DFT results

LaLuN2 (P4/mmm) / optB88-vdW / maximum zone-centre vibrational frequency of the computational cell: 430.9 1/cm
ZrHf2SiO8 (Pmmm) / r2SCAN / maximum zone-centre vibrational frequency of the computational cell: 894.9 1/cm
ordered InSb0.75As0.25 (P-43m) / PET-OMat-S+D3(BJ) (machine-learned potential) / maximum zone-centre vibrational frequency of the computational cell: 191.9 1/cm / mixing enthalpy with respect to F-43m InSb and F-43m InAs: 9.945 meV per atom
B1 magnesia / PBEsol / maximum zone-centre vibrational frequency of the computational cell: 541.1 1/cm
B1 zinc(II) oxide / vdW-DF-cx / maximum zone-centre vibrational frequency of the computational cell: 458.2 1/cm
ZrSnSi2O8 (Cm) / SevenNet-l3i5 (machine-learned potential) / maximum zone-centre vibrational frequency of the computational cell: 1108 1/cm
TlGaSe2 (I4/mcm) / SevenNet-l3i5 (machine-learned potential) / maximum zone-centre vibrational frequency of the computational cell: 253.6 1/cm
Nb3WO8 (C222) / PET-OMat-S (machine-learned potential) / maximum zone-centre vibrational frequency of the computational cell: 746.4 1/cm
HfSnO4 (I41/amd) / PBEsol / maximum zone-centre vibrational frequency of the computational cell: 838.4 1/cm
Mn6Fe6Ga2AsP (I-42m) / SevenNet-l3i5 (machine-learned potential) / maximum zone-centre vibrational frequency of the computational cell: 293.8 1/cm / mixing enthalpy with respect to P-4m2 Mn3Fe3GaAs and P-4m2 Mn3Fe3GaP: 3.117 meV per atom
Be3PBi (Pmm2) / SevenNet-0 (machine-learned potential) (remark: doubtful: it relaxed to a cell whose proportions differ from the given one's by over 8%) / maximum zone-centre vibrational frequency of the computational cell: 579.2 1/cm
BST 50/50 (BaSrTi2O6) (R3m) / PBEsol / maximum zone-centre vibrational frequency of the computational cell: 788.6 1/cm